## thermal ALD of ScSi on Sc/Si-terminated ScSi(010) (axes c < a < b) from Sc(N(CH3)2)3, then SiH2I2, doses: 10 Pa for 2 s then 100 Pa for 10 s, with 5 s purges
a mean-field microkinetic model on rev-vdW-DF2 (worse than guessing on published processes) results
remark: this model missed its lab check; the model has no silicide that is richer in Si; growth from the precursor alone may be false; the model has no sink for the precursor's carbon, so any that stays limits growth; some by-products' volatility is assumed; saturation is unsure, as dense layers rebuild the surface; no growth of ScSi, with solid C favoured; that may be false, as this functional puts deposition too far uphill
net Sc growth per cycle at 300 °C: 0.00 atoms/nm²